Calculated properties

crystal & space group & method & calculated smallest direct gap including spin–orbit coupling (SOC) [eV] \\
\hline
Ag3Sc3HfSe8 & R-3m & r2SCAN & 1.14 \\
Li$_{4}$InSbO$_{6}$ & C2, No. 5 & r2SCAN & 4.03 \\
RbAcW$_{2}$O$_{8}$ & C2/m, No. 12 & r2SCAN & 4.13 \\
CsBaSbSe4 & P21/m & r²SCAN+rVV10 & 1.52 \\
CaThN$_{2}$ & I4$_{1}$/amd, No. 141 & r2SCAN & 1.03 \\
ordered Rb0.25K0.5Li0.25I & Cmcm & r²SCAN+rVV10 & 4.07 \\
Rb$_{3}$Y$_{2}$AcTe$_{6}$ & C2/m, No. 12 & r²SCAN+rVV10 & 2.17 \\
MoSe$_{4}$I & P$\bar{1}$, No. 2 & r²SCAN+rVV10 & 1.24 \\
InAl$_{3}$Te$_{4}$ & P6$_{3}$mc, No. 186 & r²SCAN+rVV10 & 1.66 \\
Al$_{2}$TeS$_{4}$ & I4/m, No. 87 & r2SCAN & 2.21 \\
Ba$_{3}$Sn$_{2}$As$_{4}$ & C2/c, No. 15 & r²SCAN+rVV10 & 0.78 \\
TlInF$_{6}$ & P$\bar{3}$1c, No. 163 & r2SCAN & 3.42 \\